DFT results

LDA run on tetragonal Tl2NbSCl5 [I4mm] finished: calculated electronic band gap = 1.7 eV
SCAN run on cubic SrCaRuH6 [F-43m] finished: calculated electronic band gap = 2.9 eV
HSE06 run on GaAl3N3Sb [Cm] finished: calculated electronic band gap = 0.0 eV
r²SCAN run on rhombohedral In2Ge5 [R-3m] (remark: doubtful) finished: DOS near E_F (about ±0.2 eV) = 0.418 states/eV per atom
PBEsol run on orthorhombic MgCdSn2O4 [Cmmm], on the lattice of MgCdZn2O4 finished: DOS near E_F (about ±0.2 eV) = 0.257 states/eV per atom
HSE06 run on tetragonal Fr2NaLiSe2 [P-4m2], +1.5% uniaxial strain along [100] finished: calculated electronic band gap = 2.7 eV
PBEsol run on Hf4ZrMn5 [P4/mmm], spins ferromagnetic finished: a-axis lattice constant = 3.122 Å, unit cell dimension c = 15.65 Å, calculated density = 11.76 g cm⁻³, mean nearest-neighbour distance = 2.703 Å
PBEsol run on orthorhombic Ta2Zn [Fmmm], -1% uniaxial strain along [010] finished: cell volume per atom = 16 A^3/atom
PBEsol run on trigonal Pd3CuIn2 [P3m1] finished: cell volume per atom = 16 A^3/atom
TASK run on orthorhombic CN [Pnnm] (remark: doubtful: the k-points may have missed a band edge, or a crossing of bands) finished: effective mass of electrons = 0.84 m_0
r²SCAN run on trigonal Ga4P2AsSb [P3m1], +1.5% biaxial strain in the (0001) plane finished: strain perpendicular to the (0001) plane = -0.530 %
HSE06 run on orthorhombic TaCoSe5 [Cmcm], +2.25% uniaxial strain along [100] finished: DOS near E_F (about ±0.4 eV) = 0.340 states/eV per atom
OFR2 run on tetragonal Nb7Mo [I4/mmm] finished: cell volume per atom = 17 A^3/atom
LDA run on monoclinic TaPtSe4 [P2/m] finished: DOS near E_F (about ±0.2 eV) = 0.513 states/eV per atom
GFN1-xTB (tight binding) run on Bi8Te3 [R-3m] finished: cell volume per atom = 32 A^3/atom
PET-OMat-S (machine-learned potential) run on monoclinic Pd3Mn7 [C2/m] finished: incompressibility = 94 GPa
MACE-MPA-0 (machine-learned potential) run on monoclinic Y4Hf3Ti3O18 [Cm] finished: formation energy = -3.5 eV atom⁻¹
HISS run on monoclinic Ta2Se3 [P21/m], +0.75% biaxial strain in the (100) plane finished: cell volume per atom = 20 A^3/atom
LDA run on skippenite (Bi2Se2Te) [R-3m] finished: energy at which optical absorption first reaches 10 per micrometre = 1.203 eV, reflectance at 589 nm = 62.56 %, optical constant n at 589 nm = 5.434, extinction coefficient at 589 nm = 4.082, optical constant n at 193 nm = 1.035, extinction coefficient at 193 nm = 1.206
MACE-MPA-0 (machine-learned potential) run on MnFePtNi [Pmmm], at 3 GPa finished: cell volume per atom = 13 A^3/atom
r²SCAN run on triclinic MgCd3ZnS3Se2 [P1], P1 order with 47% unlike pairs finished: total energy with respect to the Cm configuration with 37% unlike-atom pairs = -10.95 meV atom⁻¹
r²SCAN run on monoclinic Na2ZnSiS4 [Pc], on the lattice of Ag2ZnSiS4 (remark: doubtful) finished: reciprocal of the direction-averaged inverse hole effective mass = 2.745 m_0
HSE06 run on CeNF [R-3m] finished: C13 = 93.80 GPa, C33 = 183.8 GPa, C44 = 74.05 GPa, Poisson's ratio (Hill) = 0.294, longitudinal wave velocity of the polycrystalline aggregate = 5.635 km s⁻¹, transverse acoustic velocity v_T in polycrystalline form = 3.041 km s⁻¹
PBEsol run on orthorhombic PdO2F [C2221], on the lattice of NiO2F finished: mean nearest-neighbour distance = 1.637 Å, average Pd-site bond length (4 nearest neighbors) = 1.951 Å